{"formula": "O interstitial near the amorphous Al2O3/amorphous InGa3Zn2O8 interface", "case": "1.9 Å into the amorphous InGa3Zn2O8 from interface 1, bonded to 2 Ga + 1 Zn at charge +1, bonded to 1 Ga + 1 In + 1 Zn at charge -2", "xc": "TASK", "remark": "one site in one model; shallow levels aren't counted; includes a wider rearrangement of the stack; the defect moves or rebonds away from this site", "stable charge with the Fermi level at the VBM of amorphous InGa3Zn2O8 [e]": 1, "stable charge with the Fermi level at the CBM of amorphous InGa3Zn2O8 [e]": -2}